Calculated properties

ωB97X-D3(BJ) predicts that the prereaction complex for gas-phase formation of CoH(CH3O)(CO)3 from Co(CO)3 and CH3OH by oxidative addition (OA) (doublet state) has a ΔS(298 K, 1 bar) relative to separated reactants of -135.3 J/(mol K), a Hirshfeld group charge Q of the atoms originating from the first reactant of -0.21 e and a net spin population on the first reactant fragment of 0.98. ωB97X-D3(BJ) predicts that the reactant complex of the gas-phase ligand exchange YCp3 + Al(CH3)3 → Y(CH3)Cp2 + Al(CH3)2Cp (total electron spin 0) has a ΔS(298 K, 1 bar) relative to separated reactants of -160.8 J/(mol K) and a Hirshfeld group charge Q of the atoms originating from the first reactant of 0.26 e. ωB97X-D3(BJ) gives the product complex of the gas-phase ligand exchange Ru(C2H5)Cp(CO)2 + TiCl4 → RuCpCl(CO)2 + Ti(C2H5)Cl3 (total electron spin 0) a ΔS(298 K, 1 bar) relative to separated reactants of -161.6 J/(mol K) and a Hirshfeld group charge Q of the atoms originating from the first reactant of 0.34 e. ωB97X-D3(BJ) gives the product complex of the gas-phase reaction Mo(N(CH3)2)4 + Si(NH2)4 → Mo(NHSi(NH2)3)(N(CH3)2)3 + HN(CH3)2 (singlet; second reactant: a molecular model of an amino group; surface modeled: silicon nitride) a ΔS(298 K, 1 bar) relative to separated reactants of -172.5 J/(mol K), a molybdenum–nitrogen interatomic distance for the additional bond joining the reactants of 2.34 angstrom, a Mo-N Mayer bond order (extra bond between the reactants) of 0.38 and a Hirshfeld group charge Q of the atoms originating from the first reactant of 0.04 e. ωB97X-D3(BJ) predicts that the pre-reactive complex of the gas-phase protonolysis reaction AlH(CH3)2 + HN(CH3)2 -> AlH(N(CH3)2)(CH3) + CH4 (total electron spin 0) has a ΔS(298 K, 1 bar) relative to separated reactants of -178.5 J/(mol K) and a Hirshfeld group charge Q of the atoms originating from the first reactant of -0.33 e. ωB97X-D3(BJ) gives the product complex of the gas-phase protolysis W((CH3)3CN)2(N(CH3)2)2 + HI → W((CH3)3CN)2(N(CH3)2)I + HN(CH3)2 (total electron spin 0) a ΔS(298 K, 1 bar) relative to separated reactants of -183.2 J/(mol K) and a Hirshfeld group charge Q of the atoms originating from the first reactant of 0.14 e. ωB97X-D3(BJ) predicts that the product complex for the gas-phase ligand-exchange reaction WH2F4 + AlH3 → WH3F3 + AlH2F (total electron spin 0) has a ΔS(298 K, 1 bar) relative to separated reactants of -155.0 J/(mol K), a fluorine–aluminum interatomic distance for the additional bond joining the reactants of 1.81 angstrom, a F-Al Mayer bond order (extra bond between the reactants) of 0.62 and a Hirshfeld group charge Q of the atoms originating from the first reactant of -0.06 e. ωB97X-D3(BJ) predicts that the reactant complex for gas-phase abstraction from Hf(CH3O)4 by NH2 to give Hf(CH3O)3(HCHO) and NH3 (doublet state) has a ΔS(298 K, 1 bar) relative to separated reactants of -117.9 J/(mol K), a hafnium–nitrogen interatomic distance for the additional bond joining the reactants of 2.41 angstrom, a Hf-N Mayer bond order (extra bond between the reactants) of 0.29, a Hirshfeld group charge Q of the atoms originating from the first reactant of -0.23 e and a net spin population on the first reactant fragment of 0.06.